DFT results

Cd3SeTe2 (space group P-3m1) | DFT-PBEsol | unit-cell edge length a 4.138 Å | cell length c 10.31 Å | theoretical density 7.296 g/cm3 | average nearest-neighbour interatomic distance 2.917 Å | minimum first-shell distance around Te 2.980 Å | distance from tellurium to the furthest atom in its first coordination sphere 2.998 Å
Al3TiC3 (space group P63/mmc, #194), (0001) in-plane biaxial strain of -2% | DFT-PBE | unit-cell edge length a 3.244 Å | cell length c 16.53 Å | theoretical density 3.635 g/cm3 | average nearest-neighbour interatomic distance 2.013 Å | minimum first-shell distance around Al 1.873 Å | distance from aluminum to the furthest atom in its first coordination sphere 2.047 Å
B4PN3 (space group P-43m, #215) | AM05 | volume 7 Å^3/atom
Bi2Y2SbCl (space group P3m1, #156) | PBE+D3(BJ) | N(E) within ~0.4 eV of EF 0.703 states/eV per atom
NbTaLi2O6 (space group R3, #146), (0001) in-plane biaxial strain of +0.75% | GLLB-SC | calculated minimum direct band gap 6.695 eV
ordered SnS0.75Se0.25 (space group R-3m, #166), pressurized to 1.5 GPa | WC | volume 24 Å^3/atom
Pt6CoMn (space group R-3m, #166) | MACE-MPA-0 (machine-learned potential) | volume 15 Å^3/atom
ordered WTe0.5Se1.5, two-dimensional crystal | DFT-PBEsol (remark: doubtful) | ionization potential (IP) 5.2 eV
defect chalcopyrite zinc selenogallate (space group I-4, #82), (001) in-plane biaxial strain of -2% | DFT-r2SCAN | orientationally averaged effective hole mass (harmonic average) 0.323 m_0 | ΔE vs. the undeformed cell 4.493 meV per atom | mean in-plane stress σ∥ (positive = tensile) -1.426 GPa
α-gallium(III) phosphate, (0001) in-plane biaxial strain of -1% | DFT-PBE | unit-cell edge length a 4.960 Å | cell length c 11.31 Å | theoretical density 3.404 g/cm3 | average nearest-neighbour interatomic distance 1.595 Å | minimum first-shell distance around Ga 1.838 Å | distance from gallium to the furthest atom in its first coordination sphere 1.848 Å [measured: unstrained GaPO4 (trigonal (quartz form), P3121): density = 3.54 g/cm³ (X-ray density); unstrained GaPO4 (trigonal, P3121): a = 4.87, c = 11.05 Å]
NiCu2Al (space group F-43m), at 6 GPa | rVV10 | lowest zone-center optical phonon frequency (negative if imaginary) 184.0 cm⁻¹
WLuAs3 (space group R-3c, #167) | PET-MAD-S 1.6 (machine-learned potential) | ΔEf -0.3 eV/atom
Ca2OsGaO6 (space group Fm-3m) | DFT-PBEsol (remark: not the ground state) | ΔEf -2.0 eV/atom
Ga2Al2PAs3 (space group Cm), +1% uniaxial strain along [100] | GFN1-xTB (tight binding) | ΔE vs. the undeformed cell 0.680 meV per atom | axial stress under uniaxial loading (tensile positive) 0.959 GPa
Ga2Ni2YC (space group I4/mmm, #139) | SCAN | N(E) within ~0.2 eV of EF 0.440 states/eV per atom
InAuS3 (space group Cc, #9), in the unit cell of AuGaS3 | DFT-PBEsol (remark: doubtful: the gap is so narrow that the bands may be crossed or inverted) | calculated bandgap energy 0.1 eV